Simulation summary

Ti2TaRh3 (P4/mmm) by GGA-PBEsol => electronic DOS in a window of about ±0.4 eV centered on the Fermi energy 0.973 states/eV per atom
TiW7 (P-4m2), Cr substituting for W (site 2 of 3), 1 in 28 by HSE => electronic DOS in a window of about ±0.4 eV centered on the Fermi energy 0.535 states/eV per atom
Ba7Bi3O2 (I4/mmm, #139), neutral missing barium atom (site 2 of 3), 24 atoms/cell by r²SCAN-L => electronic DOS in a window of about ±0.4 eV centered on the Fermi energy 0.040 states/eV per atom
Ti5B6 (Cmmm, #65), hafnium-on-titanium substitution (site 3 of 3), 1 out of 20 by HSE => electronic DOS in a window of about ±0.4 eV centered on the Fermi energy 0.303 states/eV per atom